Calculated properties

Y4ThAs5 (I4/m) / r²SCAN / density: 6.33 g/cm³ / energy above competing phases: 2 meV/atom / cohesive energy: 5.46 eV/atom / states at Fermi level: 0.21 per eV per atom
CuAlSnSe4 (I-4) / HSE / magnetic moment: 0.00 μB per atom
ilmenite-type ZnGeO3 / Boltzmann equation in r²SCAN / share of the lattice thermal conductivity that is tunnelling between modes at 300 K by the Boltzmann equation in r2SCAN: 3.88 % / ratio of the best direction's lattice thermal conductivity to the worst's at 300 K by the Boltzmann equation in r2SCAN: 1.52 / lattice thermal conductivity in its worst direction at 300 K by the Boltzmann equation in r2SCAN: 7.02 W/(m K) / mean width of the phonons, as a share of their frequency, at 300 K by the Boltzmann equation in r2SCAN: 1.80 % / mean lattice thermal conductivity in r2SCAN at 300 K: 9.44 W/(m K)
YScO2(O2) (P21/m) / HSE / magnetic moment: 0.00 μB per atom
Mg2HgSe3 (Cmc21) / HSEsol / magnetic moment: 0.00 μB per atom
RbSrTaS4 (Pnma) / r²SCAN+rVV10 / formation energy: -1.67 eV per atom
Cd4TeSe3 (Pmm2) / Boltzmann equation in r²SCAN+rVV10 / share of the lattice thermal conductivity that is tunnelling between modes at 300 K by the Boltzmann equation in r2SCAN: 3.14 % / ratio of the best direction's lattice thermal conductivity to the worst's at 300 K by the Boltzmann equation in r2SCAN: 1.12 / lattice thermal conductivity in its worst direction at 300 K by the Boltzmann equation in r2SCAN: 3.48 W/(m K) / mean width of the phonons, as a share of their frequency, at 300 K by the Boltzmann equation in r2SCAN: 2.98 % / mean lattice thermal conductivity at 300 K by the Boltzmann equation in r2SCAN: 3.76 W/(m K)
Mn3Co4Ge (Im-3m) / r²SCAN / formation energy: -0.18 eV per atom